Computed values

Crystal & Symmetry & System & Method & Remark & Phonon frequency (below which 50% of the heat is carried) [THz] & Phonon mean free path (below which 50% of the heat is carried) [nm] \\
\hline
zinc-blende GaAs & F-43m & interstitial W, neutral, 1e20 defects/cm³, 300 K, relaxation-time approximation & PBEsol (partly with r2SCAN force constants) + T-matrix and Boltzmann transport & the same calculation in r2SCAN missed its lab check; from a small supercell, whose images affect the defect strongly; the force constants are rough & 1.0 & 220 \\
magnesia & - & magnesium-site antimony, q = +3, defect density 1×10²⁰ cm⁻³, RTA at 300 K, without phonon-carrier scattering & PBEsol (partly with r2SCAN force constants) + T-matrix and Boltzmann transport & the same calculation in r2SCAN missed its lab check on dopants that give free carriers; the defect's scattering is probably a little low & 6.0 & 23 \\
3C-SiC & F-43m & Sn on C's site, neutral, 1e20 defects/cm³, 300 K, relaxation-time approximation & HSE06 (partly with r2SCAN force constants) + T-matrix and Boltzmann transport & the same calculation in r2SCAN missed its lab check; may not be converged in the phonon mesh & 2.3 & 790 \\
monoclinic gallia & - & oxygen-site sulfur, RTA at 300 K, 1×10²⁰ cm⁻³ neutral defects on three-coordinate oxygen sites bonded to two octahedral gallium atoms & r2SCAN + T-matrix and Boltzmann transport & this method missed its lab check & 2.2 & 88 \\
IGZO & R3m, no. 160 & gallium-site niobium, ordered model, q = +2, n_def = 1×10²⁰ cm⁻³, T = 300 K, BTE-RTA without phonon-carrier scattering & HSE06 (partly with r2SCAN force constants) + T-matrix and Boltzmann transport & the same calculation in r2SCAN missed its lab check on dopants that give free carriers; the defect's scattering is probably a little low; the real, disordered material conducts heat much less well & 1.7 & 200 \\